Simulation summary

- bare Ru(0001) slab, surface Ru atom (bonded to 9 Ru, and to Sn of the adsorbate; level with the adsorbate-free surface's top heavy atom; one of 2 alike) beside intact adsorbed Sn(NMe2)4, coverage 0.99 per nm²: r2SCAN ΔSCF on r2SCAN+rVV10 geometries (remark: its lab check passed, but had no case like this; partly dissociated, with a bond stretched by over 18%; at best metastable, as a reacted form is lower) E$_{B}$(Ru 3d5/2) (E$_{F}$ = 0, calibrated to one experimental line) 279.54 eV, E$_{B}$(Ru 3d5/2) − E$_{B}$(substrate Ru 3d5/2) -0.45 eV, Ru 3d5/2 initial-state shift vs. the substrate line -0.41 eV, final-state contribution to the Ru 3d5/2 core-level shift relative to the substrate peak -0.04 eV
- bare RuAl(110) surface, surface Ru atom (bonded to 6 Al and 4 Ru, and to Cl of the adsorbate; 0.1 Å above the adsorbate-free surface's top heavy atom; one of 2 alike) beside intact adsorbed SiMeCl3, coverage 1.00 per nm²: r2SCAN ΔSCF on r2SCAN+rVV10 geometries (remark: its lab check passed, but had no case like this; its calibration, in a metal, may not carry over; at best metastable, as a reacted form is lower) E$_{B}$(Ru 3d5/2) (E$_{F}$ = 0, calibrated to one experimental line) 278.66 eV